HgP2 in Pna21 by PET-OMat-S+D3(BJ) (machine-learned potential) => bulk modulus K 62 GPa
L12 NbRu₃ in Pm3̄m, No. 221, +2% [001] uniaxial strain by SCAN => DOS within ~0.2 eV of EF 1.026 states/eV per atom, Fermi velocity averaged over the Fermi surface 5.090 10⁵ m/s, E_strain 4.498 meV/atom, axial stress under uniaxial loading (tensile positive) 5.346 GPa
monoclinic CaClI in C2/m, No. 12, -1.5% [001] uniaxial strain by HSE06+D3 (remark: without LO-TO splitting) => highest optical phonon frequency at Γ 242 cm⁻¹
orthorhombic Mg₃Hf₃NiPd₅ in Cmm2, No. 35, 16 GPa by DFT (r2SCAN) => crystal density 10.96 g/cm³, mean NN distance 2.630 angstrom, shortest Mg–neighbor distance in the first coordination shell 2.619 angstrom, ΔV/V0 -11.19 %
cristobalite-type PNO in I2₁2₁2₁, No. 24, biaxially strained by -3% in the (010) plane, cell otherwise fixed by hybrid DFT (HSE06) => computed bandgap energy 6.52 eV
orthorhombic Cd₃Se₂Te in Imm2, No. 44 by PET-MAD-S 1.6 (machine-learned potential) => enthalpy of formation -0.69 eV/atom
trigonal InAlBP₃ in P3m1, No. 156 by DFT (r2SCAN) => me* 0.22 m_0
tetragonal Al₄PAs₃ in P4̄m2, No. 115 by r2SCAN+D4 => me* 0.31 m_0
tetragonal RbKMgH₄ in I4mm, No. 107, 5 GPa by DFT (r2SCAN) => ΔV/V0 -14.71 %
MgHfPtZn in F-43m, -0.75% biaxial strain in the (001) plane by HSE12s (remark: without LO-TO splitting) => highest optical phonon frequency at Γ 274 cm⁻¹
BaSrCuO2Se in I4/mmm by DFT (r2SCAN) => frequency of the lowest Γ-point optical mode (negative values denote imaginary frequencies) 86.95 cm⁻¹
orthorhombic Ba₂Bi₂O₅ in Ima2, No. 46 by MACE-MPA-0 (machine-learned potential) => frequency of the lowest Γ-point optical mode (negative values denote imaginary frequencies) -62.68 cm⁻¹
monoclinic Li₂MgI₄ in C2/m, No. 12 by LC-ωPBE => bulk modulus K 16 GPa
cubic K₂TeI₆ (potassium hexaiodotellurate) in Fm3̄m, No. 225 by LDA (VWN) => me* 0.25 m_0
Mg5S3Te2 in I-4m2 by DFT (PBEsol) => elastic Debye temperature θD 240.7 K
monoclinic AlNbO4 in C2/m, -1.5% uniaxial strain along [010] by DFT (r2SCAN) (remark: doubtful: two programs disagree under PBEsol) => shortest O–neighbor distance in the first coordination shell 1.793 angstrom
tetragonal CuGa₂AsS₂ in I4̄m2, No. 119, +1% [100] uniaxial strain by PET-MAD-S 1.6+D3(BJ) (machine-learned potential) => frequency of the lowest Γ-point optical mode (negative values denote imaginary frequencies) 71.67 cm⁻¹
orthorhombic Mg₂CdZnTe₄ in Pmm2, No. 25 by PET-MAD-S 1.6 (machine-learned potential) => Voigt–Reuss–Hill shear modulus 14.83 GPa, isotropic Young's modulus in the Voigt–Reuss–Hill (VRH) scheme 39.41 GPa, Γ-point frequency of the computational cell's topmost phonon branch 265.4 cm⁻¹, mixing energy relative to Cd₃ZnTe₄ and Mg₃ZnTe₄ in the Pmm2 structure -2.458 meV/atom, Voigt-Reuss-Hill Poisson ratio ν_VRH 0.329, speed of sound (longitudinal, polycrystalline) 3.523 km s⁻¹
tetragonal K₃NaO₂ in P4̄m2, No. 115 by HSEsol => computed bandgap energy 2.87 eV
monoclinic Pt₂S₂SeTe in Pm, No. 6 by rVV10 => DOS within ~0.2 eV of EF 0.243 states/eV per atom, Voigt–Reuss–Hill shear modulus 33.99 GPa, isotropic Young's modulus in the Voigt–Reuss–Hill (VRH) scheme 85.25 GPa, Voigt-Reuss-Hill Poisson ratio ν_VRH 0.254
CsLiZrF6 in P312 by hybrid DFT (HSE06) (remark: without LO-TO splitting) => highest optical phonon frequency at Γ 579 cm⁻¹
rhombohedral InAl₃P₂Sb₂ in R3m, No. 160, ε_biax = +1.5% in the (0001) plane by r2SCAN0 => computed minimum direct band gap 2.008 eV
orthorhombic GaAlAsN in Pmc2₁, No. 26 by DFT (PBEsol) => transverse sound velocity vt of the polycrystalline aggregate 3.486 km s⁻¹, elastic Debye temperature θD 459.9 K
orthorhombic Zn₂In in Cmcm, No. 63 by DFT (LDA) => average volume per atom 17.3 A^3/atom
rhombohedral In₆AlP₇ in R3m, No. 160 by PET-OMat-S (machine-learned potential) => bulk modulus K 61 GPa
tetragonal CaMg₃La₂ in P4/mmm, No. 123 by MACE-MPA-0 (machine-learned potential) => frequency of the lowest Γ-point optical mode (negative values denote imaginary frequencies) 61.95 cm⁻¹
cubic RbBH4 in F-43m by DFT (PBEsol) => average volume per atom 13.4 A^3/atom
rhombohedral Zn₅S₃SeTe in R3m, No. 160, ε_biax = +3% in the (101̄0) plane by BEEF-vdW => average volume per atom 23.9 A^3/atom
rhombohedral Sr₂PtPd₃ in R3̄m, No. 166, ε_biax = +1.6% in the (101̄0) plane by PET-MAD-S 1.6 (machine-learned potential) (remark: without LO-TO splitting) => highest optical phonon frequency at Γ 206 cm⁻¹
tetragonal Al₂CS in I4̄2d, No. 122 by WC => average volume per atom 15.2 A^3/atom
orthorhombic Cu₃Ni₃Sn₂ in Fmmm, No. 69, biaxially strained by +3% in the (100) plane, cell otherwise fixed by DFT (r2SCAN) (remark: without LO-TO splitting) => highest optical phonon frequency at Γ 215 cm⁻¹
rhombohedral HfMoC₂ in R3m, No. 160 by mBEEF => DOS within ~0.2 eV of EF 0.053 states/eV per atom